First-principles data

RbKLiAlF6 (R-3m); DFT (r2SCAN); energy of formation -3.48 eV per atom